First-principles data

1. TlSeH (Cmc2_1, No. 36): r2SCAN calculated electronic band gap 1.77 eV
2. potassium triiodide (C2/m, No. 12): rev-vdW-DF2 calculated electronic band gap 1.02 eV
3. WTaO5I (Cm, No. 8): r2SCAN+rVV10 average volume per atom 16.2 Å3/atom
4. BaRb4As2Se (I4/mcm, No. 140): r2SCAN+rVV10, averaged at 300 K avg. m_h* 0.57 m0
5. tribasic sodium phosphate (P2_13, No. 198): r2SCAN theoretical density 2.73 g/cm³, E_hull (compound itself excluded from the hull) 54 meV atom⁻¹, cohesive energy E_c 4.56 eV atom⁻¹ [experiment: Na3PO4 (P-421c): cohesive energy = 3550.7 kJ/mol (298 K)]
6. Zn5Li7Ge3 (P-43m, No. 215), wavelength: 633, thickness: 10: PBEsol CIELAB a* − b* 23
7. VNa3O2F4 (P1, No. 1): r2SCAN+rVV10 calculated electronic band gap 3.48 eV
8. Sr5Ba (Cmmm, No. 65): r2SCAN average volume per atom 58.4 Å3/atom
9. rock-salt ThGe: r2SCAN, for the best-conducting or the mean polarisation (remark: above a zero of ε1 at 0.21 eV that is too damped to count) ħω_p of the lowest plasmon (most conductive polarisation or polarisation average) 11.40 eV
10. Nb2BAs (P6_3/mmc, No. 194): isotropic Eliashberg theory in PBEsol superconducting critical temperature T_c from the isotropic Eliashberg equations 0.0 K
11. Ni6Co6LaB6 (R-3m, No. 166): PBEsol, quasi-harmonic to first order PBEsol coefficient of linear thermal expansion (CLTE) at 300 K, averaged over the three axes 7.5 10⁻⁶/K, mean linear CTE (300–1000 K, PBEsol) 8.9 10⁻⁶/K, thermodynamic Gruneisen parameter γ_th from PBEsol at T = 300 K 1.45, PBEsol thermal pressure coefficient at 300 K 5.07 MPa/K
12. AuK2OH (P2_1/m, No. 11): the static χ⁽²⁾, static, by perturbation theory static SHG d_max (parallel polarizations) 0.00 pm/V, static powder d_eff 0.00 pm/V
13. RhGaO3 (P6_3/mmc, No. 194): r2SCAN, from the elastic constants v_L (polycrystal) 7.27 km/s, v_t (polycrystal) 3.87 km/s, Debye temperature θ_D calculated from elastic constants 589 K
14. Mg2SrSb2 (P-3m1, No. 164): HSE06 with spin-orbit coupling where it matters effective mass of electrons 0.31 m0
15. PdBaBr6 (P312, No. 149): rev-vdW-DF2 E_form -0.90 eV atom⁻¹
16. Ba3SeS2 (P-3m1, No. 164): r2SCAN magnetic moment 0.00 μ_B/atom